compound	system	functional	remark	²⁷Al nuclear quadrupole coupling constant (NQCC) [MHz]
alpha-Al2O3	Zr on the Al site, charge -1, spin 1, about C3 symmetry, nucleus: Al with 6 O at 1.84 to 1.97 Å, 4.76 Å from the atom with the most spin, mean of 3 alike	DD-PBE0 on HSE06 geometries	the sign means little, as η is near 1	2.16